r²SCAN run on LiCuZnGeO4 in Pc finished: atomic volume = 11 Å3/atom